Q: What does r2SCAN+rVV10 give for an F atom (bonded to C; one of 6 alike) of intact adsorbed hexafluorobutadiene on pristine Si0.5Ge0.5(100) with buckled dimers in a p(2×2) arrangement (adsorption density 0.82 nm⁻²) (remark: one random arrangement of the alloy)?
A: The bond length F-C is 1.38 Å and the height above the adsorbate-free surface's top heavy atom is 1.9 Å.

Task: estimate the r2SCAN+rVV10 result for an F atom (in C5HCuF6O2; bonded to C; one of 6 alike) of the adsorbed product of the step Si-H* + Cu(hfac)2 → Si-Cu(hfac)* + Hhfac on hydrogen-passivated Si(100)-2×1 surface with a single H on every dimer atom (adsorption density 0.85 nm⁻²) (remark: the product may have lower forms).
Answer: bond length F-C 1.34 Å and height above the adsorbate-free surface's top heavy atom 6.0 Å